formula & symmetry & system & method & remark & ⁹¹Zr isotropic hyperfine coupling constant [MHz] \\
\hline
monoclinic zirconium(IV) oxide & P2$_1$/c & H$_{\mathrm{i}}$-H$_{\mathrm{i}}$ associate, charge +1, spin 1/2, about C1 symmetry, nucleus: Zr with 7 O at 2.13 to 2.25 Å and 1 H at 2.39 Å, with the most spin & DD-PBE0 on HSE06 geometries & hardly checked against measurements for such a metal; this charge is never the stable one; much of the isotropic part may be the PAW potential's error; the isotropic part is numerically unsure by about 3 MHz; the orbital term is left out, and may be large; the isotropic part lacks core polarization & 61.6 \\
HfZrO4 & Pc & C on O's site next to a vacancy of O, polar orthorhombic phase, Hf and Zr in alternate (001) planes, charge -1, spin 1/2, on the O site with 1 Hf and 2 Zr at a mean 2.11 Å and the O site with 2 Hf and 2 Zr at a mean 2.19 Å, about C1 symmetry, nucleus: Zr with 6 O at 2.11 to 2.23 Å, with the most spin & DD-PBE0 on HSE06 geometries & this charge is never the stable one; the isotropic part is numerically unsure by about 3 MHz; the isotropic part lacks core polarization & -161 \\